(101) surface of α-cristobalite SiO2 with 4.9 Q³ silanols/nm², band of the skeletal bend at C bonded to three C and Ru (mixed with the skeletal bend at Ru bonded to five C and two O; the 4th highest in wavenumber of 4 such; one mode per cell) at the reacting site after the step O-H* + Ru(EtCp)(dmpd) → O-Ru(dmpd)* + EtCpH (dmpd = 2,4-dimethylpentadienyl), 1.6 nm² supercell | r2SCAN+rVV10 (remark: such values missed their lab check in r2SCAN+rVV10; the product may have lower forms) | ω_harm: 439 cm⁻¹ | harmonic band position after H → D exchange: 371 cm⁻¹